First-principles data

compound; system; method; remark; isotropic HFCC of ⁶⁷Zn [MHz]; ⁶⁷Zn hyperfine principal value (smallest in magnitude) [MHz]; ⁶⁷Zn hyperfine principal value (intermediate in magnitude) [MHz]; largest-magnitude ⁶⁷Zn A-tensor principal component [MHz]
amorphous InGaZnO4 of low density (5.24 g/cm³); "Zn atom (neighbours O at 1.88, 1.92, 2.07 and 2.18 Å; H at 1.74 Å; nearest metal Zn at 2.72 Å; 1.74 Å from the defect) at an O vacancy holding two H (charge +1; as two H on metals; the missing O was bonded to 2 In and 2 Zn; nearest metals In at 2.0 Å, In at 2.2 Å, Zn at 2.2 Å, Zn at 2.3 Å and Ga at 3.4 Å)"; LAK on r²SCAN geometries; "a learned potential made the glass; the isotropic part lacks core polarization; this form is never the stable one in HSE06"; -52.2; -38.2; -46.2; -72.2
gallium zinc oxide (amorphous, 1 Ga per 5 Zn); "Zn atom (neighbours O at 1.93, 1.98 and 2.00 Å; H at 1.68 Å; nearest metal Ga at 2.95 Å; 1.68 Å from the defect) at an O vacancy holding one H (charge 0; as H on metal; the missing O was bonded to 1 Ga and 3 Zn; nearest metals Ga at 1.6 Å, Zn at 2.0 Å, Zn at 2.1 Å, Zn at 2.8 Å and Ga at 3.2 Å)"; LAK on r²SCAN geometries; "not checked against measurements; a learned potential made the glass; the isotropic part lacks core polarization; this form is never the stable one in HSE06"; 77.4; 71.0; 72.0; 89.1